| Formula | Symmetry | Theory | Curie temperature [K] | Mean-field estimate of the ordering temperature [K] | Weiss temperature [K] | Spin wave (SW) bandwidth W_SW [meV] |
|---|---|---|---|---|---|---|
| SrAg3Co4O12 | Im-3 | DFT-r2SCAN | 419 | 539 | 539 | 306 |
| SnCo₂Ti₂ | R-3m | DFT-r2SCAN | 450 | 607 | 607 | 432 |